Calculated properties

Ag14 Ca2 Pd3 (space group #166), (112̄3) surface plane
functional: r²SCAN
specific surface energy: 1.0 J/m²

Al13 Mg16 (space group #217), (310) surface plane
functional: r²SCAN
specific surface energy: 0.8 J/m²

Co3 Ge1 Nb2 (space group #194), (101̄3) surface plane
functional: r²SCAN
specific surface energy: 2.4 J/m²

C1 Hf1 O2 Sc2 (space group #194), (101̄1) surface plane
functional: DFT-LDA
specific surface energy: 2.0 J/m²